formula; case; functional; remark; ¹¹⁵In C_Q [MHz]
a-InGaZnO4 (low density, 4.75 g/cc); "In atom (bonded to 5 O; 3.90 Å from the defect) at an O vacancy (charge +2; the missing O was bonded to 2 In and 1 Zn; nearest metals In at 2.5 Å, Zn at 2.6 Å, In at 2.7 Å, Ga at 3.3 Å and Ga at 3.6 Å)"; LAK on r²SCAN geometries; "such values missed their lab check, which had only other elements; a learned potential made the glass; the structure isn't a minimum in HSE06; includes a lasting rearrangement of the glass; the sign means little, as η is near 1"; -121